Calculated properties

HSE06 on r²SCAN geometries predicts that the O atom (of those within 4 Å) whose 1s level changes most at an O vacancy holding two H (charge 0) in amorphous In-Ga-Zn-O (In:Ga:Zn = 4:1:1) (remark: such values missed their lab check; a learned potential made the glass; some sites include a lasting rearrangement of the glass) has a 7-site mean of the magnitude of C_Q = eQV_zz/h for O-17 of 4.02 MHz, an unsigned ¹⁷O QCC (C_Q), min. over 7 sites of 2.72 MHz, an upper end of the range of ¹⁷O C_Q magnitudes across 7 sites of 6.12 MHz and a standard deviation (1σ) of the magnitude of the ¹⁷O quadrupolar coupling constant C_Q over 7 sites of 1.21 MHz. LAK on r²SCAN geometries gives a hydroxyl's O at interstitial H (charge +1) in amorphous InGaZnO4 of low density (5.53 g/cm³) (remark: such values missed their lab check; a learned potential made the glass; some sites aren't minima in HSE06; some sites include a lasting rearrangement of the glass) a 37-site mean of the magnitude of C_Q = eQV_zz/h for O-17 of 6.15 MHz, an unsigned ¹⁷O QCC (C_Q), min. over 37 sites of 3.49 MHz, an upper end of the range of ¹⁷O C_Q magnitudes across 37 sites of 7.70 MHz, a standard deviation (1σ) of the magnitude of the ¹⁷O quadrupolar coupling constant C_Q over 37 sites of 0.91 MHz, a ¹⁷O NMR quadrupolar coupling magnitude abs(C_Q), averaged over the 7 sites with 1 O–Ga and 2 O–Zn bonds each of 6.28 MHz and a magnitude of the ¹⁷O quadrupole coupling constant C_Q (e²qQ/h), mean of 6 sites bonded to 2 In of 6.49 MHz. HSE06 on r²SCAN geometries predicts that the O atom (of those within 4 Å) whose 1s level changes most at an O vacancy (charge +2) in amorphous In-Ga mixed oxide with a molar In-to-Ga ratio of 3:1 (remark: such values missed their lab check; a learned potential made the glass; some sites aren't minima in HSE06; some sites include a lasting rearrangement of the glass) has a 35-site mean of the magnitude of C_Q = eQV_zz/h for O-17 of 3.85 MHz, an unsigned ¹⁷O QCC (C_Q), min. over 35 sites of 1.13 MHz, an upper end of the range of ¹⁷O C_Q magnitudes across 35 sites of 6.37 MHz, a standard deviation (1σ) of the magnitude of the ¹⁷O quadrupolar coupling constant C_Q over 35 sites of 1.41 MHz, a ¹⁷O NMR quadrupolar coupling magnitude abs(C_Q), averaged over the 7 sites with 2 O–In and 1 O–Ga bonds each of 4.93 MHz and a ¹⁷O NMR quadrupolar coupling magnitude abs(C_Q), averaged over the 6 sites with 2 O–In and 2 O–Ga bonds each of 3.32 MHz. r2SCAN meta-GGA gives the O atom (of those within 4 Å) whose 1s level changes most at an O vacancy holding one H (charge -1; with two electrons trapped on metals) in amorphous In-Ga-Zn-O (In:Ga:Zn = 2:1:2) (remark: such values missed their lab check; a learned potential made the glass; most sites may ionize in a larger cell; some sites aren't minima in HSE06; some sites include a lasting rearrangement of the glass; most sites are probably less stable than at charge +1) a 25-site mean of the magnitude of C_Q = eQV_zz/h for O-17 of 3.49 MHz, an unsigned ¹⁷O QCC (C_Q), min. over 25 sites of 1.47 MHz, an upper end of the range of ¹⁷O C_Q magnitudes across 25 sites of 6.30 MHz, a standard deviation (1σ) of the magnitude of the ¹⁷O quadrupolar coupling constant C_Q over 25 sites of 1.18 MHz, a ¹⁷O NMR quadrupolar coupling magnitude abs(C_Q), averaged over the 3 sites with 3 O–In and 1 O–Zn bonds each of 2.07 MHz and an average absolute quadrupolar coupling constant C_Q of O-17, 3 sites bonded to 1 In, 1 Ga and 1 Zn of 4.49 MHz. r2SCAN meta-GGA gives a hydroxyl's O at an O vacancy holding two H (charge +2) in amorphous In-Ga-Zn-O (In:Ga:Zn = 1:2:1) (remark: such values missed their lab check; a learned potential made the glass; some sites include a lasting rearrangement of the glass) a 8-site mean of the magnitude of C_Q = eQV_zz/h for O-17 of 5.74 MHz, an unsigned ¹⁷O QCC (C_Q), min. over 8 sites of 4.24 MHz, an upper end of the range of ¹⁷O C_Q magnitudes across 8 sites of 6.78 MHz and a standard deviation (1σ) of the magnitude of the ¹⁷O quadrupolar coupling constant C_Q over 8 sites of 0.74 MHz. HSE06 on r²SCAN geometries predicts that the O atom (of those within 4 Å) whose 1s level changes most at interstitial H (charge -1) in amorphous In-Zn oxide (In:Zn = 5:1) (remark: such values missed their lab check; a learned potential made the glass; some sites aren't minima in HSE06; some sites include a lasting rearrangement of the glass; most sites probably have a lower form) has a 30-site mean of the magnitude of C_Q = eQV_zz/h for O-17 of 3.53 MHz, an unsigned ¹⁷O QCC (C_Q), min. over 30 sites of 1.53 MHz, an upper end of the range of ¹⁷O C_Q magnitudes across 30 sites of 6.08 MHz, a standard deviation (1σ) of the magnitude of the ¹⁷O quadrupolar coupling constant C_Q over 30 sites of 1.37 MHz, a magnitude of the ¹⁷O quadrupole coupling constant C_Q (e²qQ/h), mean of 11 sites bonded to 3 In of 4.56 MHz and a ¹⁷O NMR quadrupolar coupling magnitude abs(C_Q), averaged over the 9 sites with 3 O–In and 1 O–Zn bonds each of 2.76 MHz. r2SCAN meta-GGA predicts that the O atom (of those within 4 Å) whose 1s level changes most at interstitial H (charge -1) in amorphous In-Zn mixed oxide with a molar In-to-Zn ratio of 1:1 (remark: such values missed their lab check; a learned potential made the glass; some sites may ionize in a larger cell; some sites aren't minima in HSE06; some sites include a lasting rearrangement of the glass; most sites probably have a lower form) has a magnitude of the ¹⁷O quadrupole coupling constant C_Q (e²qQ/h), mean of 6 sites bonded to 3 In of 4.60 MHz and a ¹⁷O NMR quadrupolar coupling magnitude abs(C_Q), averaged over the 7 sites with 1 O–In and 3 O–Zn bonds each of 2.80 MHz. r2SCAN meta-GGA gives the O atom (of those within 4 Å) whose 1s level changes most at interstitial H (charge -1) in amorphous Ga-Zn mixed oxide with a molar Ga-to-Zn ratio of 5:1 (remark: such values missed their lab check; a learned potential made the glass; some sites include a lasting rearrangement of the glass; most sites probably have a lower form) a 32-site mean of the magnitude of C_Q = eQV_zz/h for O-17 of 4.86 MHz, an unsigned ¹⁷O QCC (C_Q), min. over 32 sites of 2.51 MHz, an upper end of the range of ¹⁷O C_Q magnitudes across 32 sites of 6.38 MHz, a standard deviation (1σ) of the magnitude of the ¹⁷O quadrupolar coupling constant C_Q over 32 sites of 1.12 MHz, a ¹⁷O NMR quadrupolar coupling magnitude abs(C_Q), averaged over the 8 sites with 2 O–Ga and 1 O–Zn bonds each of 5.21 MHz and a magnitude of the ¹⁷O quadrupole coupling constant C_Q (e²qQ/h), mean of 18 sites bonded to 3 Ga of 5.15 MHz. LAK on r²SCAN geometries predicts that a hydroxyl's O at interstitial H (charge -1; with two electrons trapped on metals) in amorphous In-Ga-Zn oxide (In:Ga:Zn = 10:1:1) (remark: such values missed their lab check; a learned potential made the glass; most sites may ionize in a larger cell; some sites aren't minima in HSE06; most sites include a lasting rearrangement of the glass; most sites are probably less stable than at charge +1) has a 30-site mean of the magnitude of C_Q = eQV_zz/h for O-17 of 5.82 MHz, an unsigned ¹⁷O QCC (C_Q), min. over 30 sites of 4.21 MHz, an upper end of the range of ¹⁷O C_Q magnitudes across 30 sites of 7.35 MHz, a standard deviation (1σ) of the magnitude of the ¹⁷O quadrupolar coupling constant C_Q over 30 sites of 0.80 MHz, a magnitude of the ¹⁷O quadrupole coupling constant C_Q (e²qQ/h), mean of 7 sites bonded to 2 In of 5.82 MHz and a ¹⁷O NMR quadrupolar coupling magnitude abs(C_Q), averaged over the 3 sites with 2 O–In and 1 O–Ga bonds each of 5.79 MHz. HSE06 on r²SCAN geometries gives a hydroxyl's O at interstitial H (charge +1) in amorphous In-Ga-Zn oxide (In:Ga:Zn = 2:3:1) (remark: such values missed their lab check; a learned potential made the glass; some sites aren't minima in HSE06; some sites include a lasting rearrangement of the glass) a 34-site mean of the magnitude of C_Q = eQV_zz/h for O-17 of 5.62 MHz, an unsigned ¹⁷O QCC (C_Q), min. over 34 sites of 3.49 MHz, an upper end of the range of ¹⁷O C_Q magnitudes across 34 sites of 7.85 MHz, a standard deviation (1σ) of the magnitude of the ¹⁷O quadrupolar coupling constant C_Q over 34 sites of 0.87 MHz, a magnitude of the ¹⁷O quadrupole coupling constant C_Q (e²qQ/h), mean of 4 sites bonded to 2 Ga of 5.93 MHz and a ¹⁷O NMR quadrupolar coupling magnitude abs(C_Q), averaged over the 3 sites with 2 O–In and 1 O–Zn bonds each of 4.28 MHz. HSE06 on r²SCAN geometries predicts that a hydroxyl's O at interstitial H (charge -1; with two electrons trapped on metals) in amorphous Ga-Zn oxide (Ga:Zn = 1:1) (remark: such values missed their lab check; a learned potential made the glass; some sites may ionize in a larger cell; most sites include a lasting rearrangement of the glass) has a magnitude of the ¹⁷O quadrupole coupling constant C_Q (e²qQ/h), mean of 6 sites bonded to 2 Zn of 6.09 MHz and a magnitude of the ¹⁷O quadrupole coupling constant C_Q (e²qQ/h), mean of 6 sites bonded to 3 Zn of 4.23 MHz.